Relaxed structures from a DFT study of HiPr-amd adsorbed on Al-terminated NiAl(100)

They can include metastable forms and reference structures, such as a clean host or a free molecule. Learned potentials proposed many of the starting structures, and made any amorphous part.

A slab (Al72C8H18N2Ni54), relaxed in rev-vdW-DF2 with the first 72 atoms held:
154
Lattice="12.2214 0 0 0 12.2214 0 0 0 27.5" pbc="T T F"
Al 2.037 0 6
Al 6.111 0 6
Al 10.184 0 6
Al 0 2.037 6
Al 4.074 2.037 6
Al 8.148 2.037 6
Al 2.037 4.074 6
Al 6.111 4.074 6
Al 10.184 4.074 6
Al 0 6.111 6
Al 4.074 6.111 6
Al 8.148 6.111 6
Al 2.037 8.148 6
Al 6.111 8.148 6
Al 10.184 8.148 6
Al 0 10.184 6
Al 4.074 10.184 6
Al 8.148 10.184 6
Ni 0 0 7.44
Ni 4.074 0 7.44
Ni 8.148 0 7.44
Ni 2.037 2.037 7.44
Ni 6.111 2.037 7.44
Ni 10.184 2.037 7.44
Ni 0 4.074 7.44
Ni 4.074 4.074 7.44
Ni 8.148 4.074 7.44
Ni 2.037 6.111 7.44
Ni 6.111 6.111 7.44
Ni 10.184 6.111 7.44
Ni 0 8.148 7.44
Ni 4.074 8.148 7.44
Ni 8.148 8.148 7.44
Ni 2.037 10.184 7.44
Ni 6.111 10.184 7.44
Ni 10.184 10.184 7.44
Al 2.037 0 8.881
Al 6.111 0 8.881
Al 10.184 0 8.881
Al 0 2.037 8.881
Al 4.074 2.037 8.881
Al 8.148 2.037 8.881
Al 2.037 4.074 8.881
Al 6.111 4.074 8.881
Al 10.184 4.074 8.881
Al 0 6.111 8.881
Al 4.074 6.111 8.881
Al 8.148 6.111 8.881
Al 2.037 8.148 8.881
Al 6.111 8.148 8.881
Al 10.184 8.148 8.881
Al 0 10.184 8.881
Al 4.074 10.184 8.881
Al 8.148 10.184 8.881
Ni 0 0 10.321
Ni 4.074 0 10.321
Ni 8.148 0 10.321
Ni 2.037 2.037 10.321
Ni 6.111 2.037 10.321
Ni 10.184 2.037 10.321
Ni 0 4.074 10.321
Ni 4.074 4.074 10.321
Ni 8.148 4.074 10.321
Ni 2.037 6.111 10.321
Ni 6.111 6.111 10.321
Ni 10.184 6.111 10.321
Ni 0 8.148 10.321
Ni 4.074 8.148 10.321
Ni 8.148 8.148 10.321
Ni 2.037 10.184 10.321
Ni 6.111 10.184 10.321
Ni 10.184 10.184 10.321
Al 6.117 0.002 11.774
Al 10.194 0.01 11.787
Al 8.153 2.026 11.786
Al 12.206 2.038 11.765
Al 4.11 2.057 11.761
Al 2.044 4.105 11.778
Al 6.088 4.069 11.789
Al 10.193 4.068 11.767
Al 0.012 6.11 11.775
Al 4.049 6.104 11.813
Al 8.128 6.118 11.755
Al 2.037 8.134 11.807
Al 6.111 8.131 11.76
Al 10.179 8.158 11.76
Al 0.011 10.195 11.788
Al 4.062 10.193 11.783
Al 8.155 10.175 11.759
Al 2.031 12.191 11.764
Ni 2.063 2.031 13.066
Ni 4.059 0.05 13.231
Ni 8.156 4.075 13.166
Ni 6.105 6.125 13.232
Ni 10.132 6.145 13.169
Ni 4.085 8.187 13.236
Ni 12.209 8.155 13.226
Ni 6.136 10.142 13.153
Ni 10.168 10.182 13.202
Ni 8.165 12.194 13.243
Ni 0.008 0.039 13.301
Ni 6.128 2.009 13.323
Ni 10.202 2.046 13.323
Ni 0.018 4.054 13.262
Ni 8.144 8.132 13.291
Ni 4.027 4.082 13.404
Ni 2.011 6.027 13.435
Ni 2.048 10.191 13.361
Al 2.032 0.083 14.602
Al 4.109 2.041 14.638
Al 8.161 2.041 14.646
Al 6.164 4.095 14.602
Al 10.157 4.126 14.591
Al 8.142 6.079 14.632
Al 12.126 6.116 14.57
Al 2.034 8.14 14.644
Al 6.098 8.163 14.641
Al 10.188 8.156 14.632
Al 8.145 10.175 14.631
Al 12.18 10.187 14.629
Al 6.125 12.131 14.596
Al 0.023 2.056 14.661
Al 1.976 3.861 14.693
Al 4.1 6.159 14.663
Al 4.133 10.234 14.656
Al 10.187 12.189 14.658
N 1.258 2.482 16.21
C 2.075 1.215 16.387
H 3.987 0.566 16.498
N 3.57 1.516 16.549
H 12.099 4.993 16.995
H 10.839 2.927 17.217
H 5.132 3.866 17.22
H 1.652 5.057 17.151
H 0.605 12.112 17.275
C 1.602 0.291 17.512
H 6.168 1.576 17.468
C 0.765 3.066 17.524
H 3.395 4.116 17.476
C 0.738 4.594 17.557
H 2.283 11.646 17.57
H 11.534 1.454 17.926
C 4.086 2.074 17.866
C 11.6 2.549 17.921
C 4.275 3.582 17.852
C 5.392 1.367 18.222
H 5.261 0.276 18.289
H 1.487 2.752 18.294
H 1.549 0.74 18.52
H 3.335 1.811 18.629
H 0.631 4.937 18.599
H 11.331 2.915 18.924
H 4.481 3.937 18.874
H 5.759 1.728 19.193

A slab (Al72C8H18N2Ni54), relaxed in rev-vdW-DF2 with the first 72 atoms held:
154
Lattice="12.2214 0 0 0 12.2214 0 0 0 27.5" pbc="T T F"
Al 2.037 0 6
Al 6.111 0 6
Al 10.184 0 6
Al 0 2.037 6
Al 4.074 2.037 6
Al 8.148 2.037 6
Al 2.037 4.074 6
Al 6.111 4.074 6
Al 10.184 4.074 6
Al 0 6.111 6
Al 4.074 6.111 6
Al 8.148 6.111 6
Al 2.037 8.148 6
Al 6.111 8.148 6
Al 10.184 8.148 6
Al 0 10.184 6
Al 4.074 10.184 6
Al 8.148 10.184 6
Ni 0 0 7.44
Ni 4.074 0 7.44
Ni 8.148 0 7.44
Ni 2.037 2.037 7.44
Ni 6.111 2.037 7.44
Ni 10.184 2.037 7.44
Ni 0 4.074 7.44
Ni 4.074 4.074 7.44
Ni 8.148 4.074 7.44
Ni 2.037 6.111 7.44
Ni 6.111 6.111 7.44
Ni 10.184 6.111 7.44
Ni 0 8.148 7.44
Ni 4.074 8.148 7.44
Ni 8.148 8.148 7.44
Ni 2.037 10.184 7.44
Ni 6.111 10.184 7.44
Ni 10.184 10.184 7.44
Al 2.037 0 8.881
Al 6.111 0 8.881
Al 10.184 0 8.881
Al 0 2.037 8.881
Al 4.074 2.037 8.881
Al 8.148 2.037 8.881
Al 2.037 4.074 8.881
Al 6.111 4.074 8.881
Al 10.184 4.074 8.881
Al 0 6.111 8.881
Al 4.074 6.111 8.881
Al 8.148 6.111 8.881
Al 2.037 8.148 8.881
Al 6.111 8.148 8.881
Al 10.184 8.148 8.881
Al 0 10.184 8.881
Al 4.074 10.184 8.881
Al 8.148 10.184 8.881
Ni 0 0 10.321
Ni 4.074 0 10.321
Ni 8.148 0 10.321
Ni 2.037 2.037 10.321
Ni 6.111 2.037 10.321
Ni 10.184 2.037 10.321
Ni 0 4.074 10.321
Ni 4.074 4.074 10.321
Ni 8.148 4.074 10.321
Ni 2.037 6.111 10.321
Ni 6.111 6.111 10.321
Ni 10.184 6.111 10.321
Ni 0 8.148 10.321
Ni 4.074 8.148 10.321
Ni 8.148 8.148 10.321
Ni 2.037 10.184 10.321
Ni 6.111 10.184 10.321
Ni 10.184 10.184 10.321
Al 2.01 0.027 11.802
Al 6.101 0.014 11.792
Al 0.022 2.035 11.766
Al 4.068 2.046 11.807
Al 8.106 2.029 11.775
Al 2.05 4.066 11.784
Al 6.118 4.062 11.793
Al 10.181 4.079 11.757
Al 0.004 6.12 11.764
Al 4.089 6.117 11.762
Al 8.16 6.084 11.78
Al 10.193 8.143 11.783
Al 2.052 8.162 11.755
Al 6.108 8.151 11.763
Al 4.074 10.19 11.763
Al 8.147 10.18 11.77
Al 12.218 10.204 11.786
Al 10.178 12.175 11.763
Ni 10.162 1.986 13.062
Ni 4.029 0.009 13.234
Ni 12.219 4.087 13.204
Ni 6.118 6.132 13.197
Ni 2.082 6.159 13.176
Ni 8.153 8.094 13.202
Ni 0.031 8.158 13.214
Ni 2.058 10.189 13.187
Ni 6.074 10.173 13.222
Ni 8.138 0.003 13.308
Ni 8.181 4.025 13.308
Ni 4.087 4.095 13.258
Ni 10.204 6.096 13.298
Ni 4.087 8.161 13.287
Ni 10.204 10.154 13.323
Ni 12.159 0.053 13.358
Ni 1.975 2.053 13.407
Ni 6.134 2.059 13.378
Al 8.104 10.123 14.536
Al 4.061 2.05 14.648
Al 12.046 2.124 14.62
Al 10.213 4.059 14.595
Al 2.026 4.157 14.622
Al 0.069 6.13 14.596
Al 4.09 6.121 14.634
Al 6.135 8.137 14.632
Al 10.2 8.117 14.649
Al 2.044 8.166 14.63
Al 0.058 10.166 14.62
Al 4.059 10.212 14.646
Al 6.076 12.198 14.62
Al 8.262 2.02 14.683
Al 6.126 4.132 14.65
Al 8.134 6.095 14.652
Al 2.001 12.191 14.678
Al 10.129 12.163 14.661
N 10.729 2.891 16.125
C 9.525 2.031 16.427
N 10.092 0.586 16.62
H 0.174 3.934 16.716
H 11.098 0.735 16.792
H 8.289 10.508 17.048
C 11.527 3.499 17.255
H 10.328 5.331 17.272
H 10.766 10.206 17.311
H 7.51 12.079 17.35
H 8.372 3.551 17.392
C 8.706 2.526 17.614
H 0.488 1.713 17.709
H 7.797 1.921 17.739
C 8.277 11.385 17.72
C 9.659 12.011 17.83
C 10.879 4.688 17.977
C 10.716 10.95 18.123
C 12.112 2.481 18.234
H 11.717 11.389 18.249
H 11.676 5.304 18.422
H 9.234 2.548 18.581
H 9.647 0.5 18.673
H 7.965 11.023 18.712
H 11.345 1.982 18.845
H 10.195 4.394 18.782
H 0.575 2.996 18.925
H 10.458 10.418 19.052

A slab (Al72C8H18N2Ni54), relaxed in rev-vdW-DF2 with the first 72 atoms held:
154
Lattice="12.2214 0 0 0 12.2214 0 0 0 27.5" pbc="T T F"
Al 2.037 0 6
Al 6.111 0 6
Al 10.184 0 6
Al 0 2.037 6
Al 4.074 2.037 6
Al 8.148 2.037 6
Al 2.037 4.074 6
Al 6.111 4.074 6
Al 10.184 4.074 6
Al 0 6.111 6
Al 4.074 6.111 6
Al 8.148 6.111 6
Al 2.037 8.148 6
Al 6.111 8.148 6
Al 10.184 8.148 6
Al 0 10.184 6
Al 4.074 10.184 6
Al 8.148 10.184 6
Ni 0 0 7.44
Ni 4.074 0 7.44
Ni 8.148 0 7.44
Ni 2.037 2.037 7.44
Ni 6.111 2.037 7.44
Ni 10.184 2.037 7.44
Ni 0 4.074 7.44
Ni 4.074 4.074 7.44
Ni 8.148 4.074 7.44
Ni 2.037 6.111 7.44
Ni 6.111 6.111 7.44
Ni 10.184 6.111 7.44
Ni 0 8.148 7.44
Ni 4.074 8.148 7.44
Ni 8.148 8.148 7.44
Ni 2.037 10.184 7.44
Ni 6.111 10.184 7.44
Ni 10.184 10.184 7.44
Al 2.037 0 8.881
Al 6.111 0 8.881
Al 10.184 0 8.881
Al 0 2.037 8.881
Al 4.074 2.037 8.881
Al 8.148 2.037 8.881
Al 2.037 4.074 8.881
Al 6.111 4.074 8.881
Al 10.184 4.074 8.881
Al 0 6.111 8.881
Al 4.074 6.111 8.881
Al 8.148 6.111 8.881
Al 2.037 8.148 8.881
Al 6.111 8.148 8.881
Al 10.184 8.148 8.881
Al 0 10.184 8.881
Al 4.074 10.184 8.881
Al 8.148 10.184 8.881
Ni 0 0 10.321
Ni 4.074 0 10.321
Ni 8.148 0 10.321
Ni 2.037 2.037 10.321
Ni 6.111 2.037 10.321
Ni 10.184 2.037 10.321
Ni 0 4.074 10.321
Ni 4.074 4.074 10.321
Ni 8.148 4.074 10.321
Ni 2.037 6.111 10.321
Ni 6.111 6.111 10.321
Ni 10.184 6.111 10.321
Ni 0 8.148 10.321
Ni 4.074 8.148 10.321
Ni 8.148 8.148 10.321
Ni 2.037 10.184 10.321
Ni 6.111 10.184 10.321
Ni 10.184 10.184 10.321
Al 10.188 0.003 11.766
Al 4.077 1.997 11.763
Al 8.155 2.053 11.758
Al 12.219 2.059 11.758
Al 2.028 4.093 11.779
Al 6.124 4.083 11.775
Al 10.189 4.067 11.766
Al 0.013 6.127 11.785
Al 4.073 6.094 11.766
Al 8.137 6.126 11.782
Al 2.017 8.145 11.784
Al 6.118 8.137 11.785
Al 10.178 8.164 11.803
Al 4.069 10.186 11.779
Al 8.142 10.173 11.79
Al 12.219 10.18 11.784
Al 2.046 12.212 11.782
Al 6.107 12.205 11.779
Ni 10.189 6.102 13.133
Ni 8.171 0.049 13.162
Ni 12.213 0.067 13.17
Ni 6.129 2.023 13.241
Ni 2.027 2.051 13.23
Ni 4.075 3.983 13.155
Ni 4.061 8.125 13.192
Ni 10.195 2.062 13.279
Ni 8.169 4.059 13.251
Ni 12.22 4.069 13.258
Ni 2.004 6.165 13.329
Ni 6.14 6.153 13.321
Ni 2.052 10.145 13.294
Ni 6.079 10.121 13.266
Ni 10.168 10.188 13.283
Ni 4.086 12.202 13.308
Ni 0.027 8.17 13.393
Ni 8.074 8.176 13.399
Al 4.079 6.008 14.521
Al 2.004 0.011 14.613
Al 10.185 0.023 14.63
Al 0.016 2.039 14.641
Al 4.077 2.025 14.637
Al 8.15 2.028 14.632
Al 2.065 4.079 14.628
Al 6.098 4.062 14.594
Al 8.209 6.085 14.617
Al 12.155 6.091 14.641
Al 10.16 8.115 14.639
Al 4.069 10.185 14.65
Al 8.122 10.276 14.624
Al 12.219 10.288 14.575
Al 6.162 12.2 14.61
Al 10.191 4.115 14.65
Al 2.09 8.172 14.74
Al 6.016 8.139 14.787
N 5.316 8.43 16.516
C 4.172 9.308 16.51
N 2.832 8.34 16.644
H 3.326 7.436 16.706
H 0.085 9.062 17.14
H 6.914 6.206 17.151
H 0.79 6.647 17.428
H 5.017 11.052 17.406
H 7.915 8.549 17.511
H 1.203 10.402 17.518
H 3.254 11.009 17.522
H 5.221 5.897 17.589
C 4.158 10.386 17.591
C 5.842 7.985 17.826
C 0.868 9.405 17.837
C 6.115 6.481 17.861
C 2.005 8.396 17.904
C 1.478 6.997 18.217
C 7.102 8.762 18.225
H 6.925 9.847 18.218
H 2.295 6.264 18.306
H 5.064 8.181 18.587
H 4.246 10.025 18.63
H 2.689 8.69 18.718
H 0.402 9.506 18.83
H 6.447 6.171 18.864
H 0.921 7.008 19.166
H 7.448 8.47 19.23

A slab (Al72C8H18N2Ni54), relaxed in rev-vdW-DF2 with the first 72 atoms held:
154
Lattice="12.2214 0 0 0 12.2214 0 0 0 27.5" pbc="T T F"
Al 2.037 0 6
Al 6.111 0 6
Al 10.184 0 6
Al 0 2.037 6
Al 4.074 2.037 6
Al 8.148 2.037 6
Al 2.037 4.074 6
Al 6.111 4.074 6
Al 10.184 4.074 6
Al 0 6.111 6
Al 4.074 6.111 6
Al 8.148 6.111 6
Al 2.037 8.148 6
Al 6.111 8.148 6
Al 10.184 8.148 6
Al 0 10.184 6
Al 4.074 10.184 6
Al 8.148 10.184 6
Ni 0 0 7.44
Ni 4.074 0 7.44
Ni 8.148 0 7.44
Ni 2.037 2.037 7.44
Ni 6.111 2.037 7.44
Ni 10.184 2.037 7.44
Ni 0 4.074 7.44
Ni 4.074 4.074 7.44
Ni 8.148 4.074 7.44
Ni 2.037 6.111 7.44
Ni 6.111 6.111 7.44
Ni 10.184 6.111 7.44
Ni 0 8.148 7.44
Ni 4.074 8.148 7.44
Ni 8.148 8.148 7.44
Ni 2.037 10.184 7.44
Ni 6.111 10.184 7.44
Ni 10.184 10.184 7.44
Al 2.037 0 8.881
Al 6.111 0 8.881
Al 10.184 0 8.881
Al 0 2.037 8.881
Al 4.074 2.037 8.881
Al 8.148 2.037 8.881
Al 2.037 4.074 8.881
Al 6.111 4.074 8.881
Al 10.184 4.074 8.881
Al 0 6.111 8.881
Al 4.074 6.111 8.881
Al 8.148 6.111 8.881
Al 2.037 8.148 8.881
Al 6.111 8.148 8.881
Al 10.184 8.148 8.881
Al 0 10.184 8.881
Al 4.074 10.184 8.881
Al 8.148 10.184 8.881
Ni 0 0 10.321
Ni 4.074 0 10.321
Ni 8.148 0 10.321
Ni 2.037 2.037 10.321
Ni 6.111 2.037 10.321
Ni 10.184 2.037 10.321
Ni 0 4.074 10.321
Ni 4.074 4.074 10.321
Ni 8.148 4.074 10.321
Ni 2.037 6.111 10.321
Ni 6.111 6.111 10.321
Ni 10.184 6.111 10.321
Ni 0 8.148 10.321
Ni 4.074 8.148 10.321
Ni 8.148 8.148 10.321
Ni 2.037 10.184 10.321
Ni 6.111 10.184 10.321
Ni 10.184 10.184 10.321
Al 2.031 0.009 11.76
Al 0.008 2.027 11.759
Al 4.085 2.047 11.788
Al 8.136 2.046 11.783
Al 6.105 4.043 11.763
Al 2.046 4.083 11.787
Al 10.19 4.076 11.774
Al 0.006 6.1 11.786
Al 4.058 6.111 11.765
Al 8.184 6.131 11.761
Al 2.046 8.142 11.767
Al 10.161 8.143 11.79
Al 6.118 8.179 11.779
Al 4.086 10.184 11.775
Al 8.123 10.178 11.814
Al 12.202 10.192 11.755
Al 6.111 12.208 11.807
Al 10.184 12.205 11.76
Ni 6.136 6.105 13.066
Ni 4.062 0.007 13.225
Ni 8.159 0.039 13.236
Ni 2.02 2.034 13.202
Ni 10.21 1.995 13.153
Ni 0.018 4.047 13.243
Ni 8.133 4.124 13.231
Ni 0.007 8.149 13.165
Ni 1.985 10.218 13.17
Ni 10.179 10.199 13.231
Ni 4.083 4.112 13.3
Ni 2.054 6.119 13.323
Ni 10.202 6.083 13.324
Ni 4.09 8.127 13.263
Ni 12.218 12.206 13.291
Ni 6.122 2.044 13.361
Ni 8.099 8.156 13.405
Ni 6.085 10.1 13.437
Al 2.041 0.008 14.632
Al 10.172 0.015 14.641
Al 4.032 2.039 14.629
Al 12.219 2.028 14.631
Al 10.199 3.984 14.597
Al 6.106 4.157 14.602
Al 0.014 6.115 14.646
Al 8.182 6.115 14.639
Al 2.008 8.199 14.591
Al 10.238 8.169 14.603
Al 3.979 10.19 14.57
Al 12.216 10.152 14.633
Al 6.108 12.214 14.644
Al 8.207 2.086 14.656
Al 2.039 4.041 14.657
Al 4.096 6.128 14.66
Al 6.049 7.935 14.695
Al 8.174 10.233 14.663
N 5.328 6.552 16.212
C 6.148 5.286 16.388
H 8.062 4.643 16.502
N 7.643 5.592 16.55
H 3.927 9.051 16.995
H 2.683 6.975 17.215
H 9.181 7.957 17.218
H 5.701 9.129 17.153
H 4.684 3.954 17.275
C 5.679 4.36 17.513
H 10.241 5.676 17.466
C 4.83 7.131 17.525
H 7.443 8.19 17.484
H 6.365 3.498 17.571
C 4.79 8.659 17.559
H 3.389 5.509 17.927
C 8.155 6.154 17.867
C 3.447 6.603 17.921
C 8.329 7.664 17.854
C 9.467 5.459 18.221
H 9.347 4.366 18.286
H 5.553 6.822 18.295
H 5.624 4.808 18.521
H 7.408 5.883 18.631
H 4.68 9.001 18.6
H 3.174 6.969 18.923
H 8.537 8.019 18.876
H 9.832 5.822 19.193
